According to GGA-PBEsol, tetragonal Cd₂SnSiP₄ (I-4) has a lowest optical phonon at the zone centre (negative if imaginary) of 59.15 cm⁻¹.